Computed values

| crystal | space group | functional | result |
|---|---|---|---|
| NiPtIrO₆ | P3̄1c | r2SCAN meta-GGA | absolute local spin moment on Ni including SOC 1.50 μ_B; absolute local spin moment on Ir including SOC 0.81 μ_B; absolute local spin moment on O including SOC 0.15 μ_B; total spin magnetization with SOC 0.71 μB per formula unit |
| TiAu₂ | I4/mmm | r2SCAN meta-GGA | absolute local spin moment on Ti including SOC 0.62 μ_B |